DFT results

- gaseous CH2FCF3⁺, doublet, cation of: 1,1,1,2-tetrafluoroethane: ωB97X-D3(BJ) spin population (Hirshfeld) of the CH2 moiety 0.36, Hirshfeld spin population on the C atom not bonded to H 0.23